{"formula": "CsK4H5", "sg": "C2/m", "case": "(100) surface, 11.7 Å film", "xc": "r²SCAN+SOC", "ionization energy [eV]": 3.91}
{"formula": "Ba-Zn-Ga-Al compound BaZnGa₂Al", "sg": "#119", "case": "point defect Al_Zn×, supercell of 25 atoms", "xc": "r2SCAN", "DOS near EF (about ±0.4 eV) [states/eV per atom]": 0.280}
{"formula": "β-InSe", "sg": "P63/mmc", "case": "V substituting for Se, 1 in 16", "xc": "rVV10", "remark": "doubtful: the moment doesn't fit the electron count, so bands are partly filled on this k-mesh", "calculated gap between the highest occupied and lowest unoccupied levels [eV]": 0.000}
{"formula": "Ni3In2Se2", "sg": "R-3m", "case": "Pt substituting for Ni, 1 in 12", "xc": "r²SCAN+rVV10", "DOS near EF (about ±0.4 eV) [states/eV per atom]": 0.470}
{"formula": "Ag-Cu-In compound Ag₂CuIn₄", "sg": "#12", "case": "(110) surface plane, 4.1 Å thick film", "xc": "HSE12s", "remark": "doubtful", "DOS near EF (about ±0.2 eV) [states/eV per atom]": 0.390}
{"formula": "barium strontium tin antimonide Ba₂SrSn₂Sb₄", "sg": "#12", "xc": "PET-OMat-S (machine-learned potential)", "enthalpy of formation [eV/atom]": -0.65}
{"formula": "Zr-V-Fe compound ZrV₆Fe₂", "sg": "#12", "xc": "PBEsol", "bulk modulus B [GPa]": 199}
{"formula": "W-Al compound WAl", "sg": "#227", "case": "(110) surface plane, 8.8 Å thick film", "xc": "r²SCAN+rVV10", "remark": "doubtful: it includes the strain energy of another functional's geometry", "surface energy σ [J m-2]": 2.62}
{"formula": "titanium aluminum hafnium carbide Ti₂Al₂Hf₂C₅", "sg": "#166", "xc": "PBEsol", "DOS near EF (about ±0.4 eV) [states/eV per atom]": 0.262}
{"formula": "W-Cr compound WCr", "sg": "#74", "case": "(001) surface plane, 17.0 Å thick film", "xc": "LDA", "WF [eV]": 5.08}
{"formula": "AgO₃Te", "sg": "#11", "case": "point defect Zn_Ag (6-fold site), 1 out of 8", "xc": "MACE-MPA-0 (machine-learned potential)", "ΔE_sub [eV]": -1.52}
{"formula": "Si₂Te₃ (silicon telluride)", "sg": "#162", "case": "two-dimensional crystal, layer count 3", "xc": "rVV10", "WF [eV]": 4.88}
{"formula": "Nb5SiAs2", "sg": "I4/mcm", "case": "(101) surface, 11.4 Å film", "xc": "r2SCAN", "surface energy σ [J m-2]": 1.84}
{"formula": "Cs2KRhF6", "sg": "Fm-3m", "case": "neutral Cs-on-K antisite, 40-atom cell", "xc": "evGW0@r²SCAN", "calculated largest gap near EF [eV]": 6.549, "calculated gap between the highest occupied and lowest unoccupied levels [eV]": 6.549}
{"formula": "KCoCl3", "sg": "P63/mmc", "case": "(10-10) surface, 11.8 Å film", "xc": "SCAN+rVV10", "ionization energy [eV]": 5.84}
{"formula": "Lu-Au-In compound LuAuIn", "sg": "#189", "case": "(101̄0) surface plane, 20.0 Å thick film", "xc": "r2SCAN", "WF [eV]": 3.82}
{"formula": "Cl₄OOsTl", "sg": "#12", "case": "two-dimensional crystal, layer count 2", "xc": "mBEEF", "DOS near EF (about ±0.2 eV) [states/eV per atom]": 0.470}
{"formula": "As₅SY₆", "sg": "#12", "xc": "HISS", "DOS near EF (about ±0.4 eV) [states/eV per atom]": 0.143}
{"formula": "Ba-Cd compound BaCd", "sg": "#221", "case": "(110) surface plane, 11.7 Å thick film", "xc": "PBEsol", "WF [eV]": 2.60}
{"formula": "GeP₄Pd₂Si₅", "sg": "#1", "xc": "HISS", "conduction-band effective mass [m_0]": 0.21}
{"formula": "zirconium vanadium telluride Zr₂VTe₆", "case": "point defect Va_Te× (next to 1 V and 2 Zr) in a sheet, supercell of 27 atoms", "xc": "TM", "remark": "doubtful", "total spin magnetic moment of the cell [μB]": 5.666}
{"formula": "magnesium bismuth nitride Mg₆Bi₂N", "sg": "#225", "case": "(111) surface plane, 10.4 Å thick film", "xc": "PBEsol", "E_vac − E_CBM [eV]": 3.12}
{"formula": "Y6AlSb2", "sg": "P-62m", "case": "(10-10) surface, 7.1 Å film", "xc": "HSEsol", "remark": "doubtful: it includes the strain energy of another functional's geometry", "surface energy σ [J m-2]": 0.97}
{"formula": "Nb6CP2", "sg": "C2/m", "case": "neutral Nb vacancy (14-fold site), 27-atom cell, from the pure elements", "xc": "PBEsol", "formation energy [eV]": 3.57}
{"formula": "Ti2Ta5", "sg": "I4/mmm", "case": "neutral Ta vacancy (next to 13 Ta and 1 Ti), 35-atom cell, Ta-rich", "xc": "r2SCAN", "formation energy [eV]": 2.55}
{"formula": "La5P4S", "sg": "I4/mmm", "xc": "r²SCAN-L", "DOS near EF (about ±0.2 eV) [states/eV per atom]": 0.229}
{"formula": "C₂HfN₂Ti₃", "sg": "#166", "xc": "PBEsol+DMFT", "largest paramagnetic-state d-shell local moment at long times [μB]": 0.108, "maximum equal-time d-shell moment [μB]": 1.470}
{"formula": "Ca₂Cu₄PSi₃", "sg": "#99", "xc": "r²SCAN+D3(BJ)", "DOS near EF (about ±0.4 eV) [states/eV per atom]": 0.241}
{"formula": "Pb₆Se₅Te", "sg": "#47", "case": "point defect v_Pb× (site 4 of 4), 24-atom cell, chemical potentials of the pure elements", "xc": "MS1", "remark": "doubtful: it includes the strain energy of another functional's geometry", "formation energy [eV]": 2.12}
{"formula": "O₈SiSnSr₄", "sg": "#22", "xc": "r2SCAN", "bulk modulus B [GPa]": 84}
{"formula": "CaGaAlS4", "sg": "C2/c", "case": "Zn substituting for Ga, 1 in 6", "xc": "LDA", "remark": "doubtful: it includes the strain energy of another functional's geometry", "ΔE_sub [eV]": 0.98}
{"formula": "zirconium cobalt germanide Zr₃Co₄Ge₄", "sg": "#71", "xc": "SevenNet-0 (machine-learned potential)", "Voigt–Reuss–Hill shear modulus [GPa]": 52.37, "VRH Young's modulus [GPa]": 140.8, "frequency of the highest optical mode at Γ in the computed cell [cm⁻¹]": 251.2, "polycrystalline Poisson's ratio ν (Hill average)": 0.344, "polycrystalline longitudinal sound velocity [km/s]": 5.280, "aggregate shear-wave velocity VS [km/s]": 2.573}